First-principles data

MgP2O6 [C2/c] by r²SCAN -> C11 94.3 GPa, C12 33.9 GPa, C13 36.7 GPa, C22 145 GPa, C23 62.8 GPa, C33 114 GPa
C18H32CdN6O8 [No. 5] by r2SCAN+rVV10 -> C11 19.1 GPa, C12 7.9 GPa, C13 10.5 GPa, C22 24.5 GPa, C23 11.0 GPa, C33 25.9 GPa
Nb5Ir [Cmmm] by r²SCAN -> C11 319 GPa, C12 137 GPa, C13 190 GPa, C22 339 GPa, C23 142 GPa, C33 315 GPa
C4H6N4 [No. 15] by r2SCAN+rVV10 -> C44 3.9 GPa, C55 3.3 GPa, C66 6.3 GPa, C15 1.4 GPa, C25 1.0 GPa, C35 7.1 GPa
Sc6Mg5Sn [Cmmm] by r²SCAN -> C44 63.0 GPa, C55 63.6 GPa, C66 9.0 GPa
Sr3AuSn3 [No. 12] by r²SCAN -> C11 75.1 GPa, C12 23.1 GPa, C13 17.3 GPa, C22 86.4 GPa, C23 27.9 GPa, C33 77.6 GPa
CuAu2GeTe4 [I-4] by r2SCAN+rVV10 -> C11 76.2 GPa, C12 55.9 GPa, C13 54.9 GPa, C33 71.0 GPa, C44 23.1 GPa, C66 24.8 GPa
PtTe2F [C2/m] by r2SCAN+rVV10 -> C44 17.3 GPa, C55 8.1 GPa, C66 32.3 GPa, C15 2.4 GPa, C25 -5.6 GPa, C35 -17.0 GPa
CrMoTe4 [No. 1] by r2SCAN+rVV10 -> C11 42.1 GPa, C12 22.8 GPa, C13 24.6 GPa, C22 73.8 GPa, C23 12.1 GPa, C33 80.2 GPa
NiTi(PO4)2 [No. 146] by r2SCAN+U -> C15 -1.2 GPa
AlSbTe3 [No. 11] by r2SCAN+rVV10 (remark: elastically unstable) -> C46 -0.8 GPa
HgCdAsBr [No. 51] by r2SCAN+rVV10 -> C44 6.2 GPa, C55 8.5 GPa, C66 11.1 GPa
Ca4ScMg5 [No. 123] by r²SCAN -> C11 41.3 GPa, C12 23.8 GPa, C13 25.5 GPa, C33 37.3 GPa, C44 33.1 GPa, C66 29.6 GPa
Y2ZrO5 [Pnma] by r²SCAN -> C11 304 GPa, C12 122 GPa, C13 114 GPa, C22 400 GPa, C23 113 GPa, C33 294 GPa
CsU(PO4)2 [No. 12] by r2SCAN+U -> C46 -2.8 GPa
Ba2MgSe3 [No. 62] by r2SCAN+rVV10 -> C44 24.1 GPa, C55 23.9 GPa, C66 30.0 GPa